Simulation summary

At the PBEsol ΔSCF on r2SCAN+rVV10 geometries level, a C atom (in a molecule with no bond to the surface; bonded to 3 H and O; C-O 1.41 Å) of intact adsorbed Hf(OMe)4 on α-cristobalite SiO2(101) with 2.4 OSiMe3 and 2.4 OH per nm² (coverage 0.61 per nm²) (remark: not checked against measurements; one of several forms of this termination) shows a C 1s core-electron binding energy shift (ΔCEBE) from C bonded to 3 H and O in an isolated Hf(OMe)4 molecule of -1.42 eV.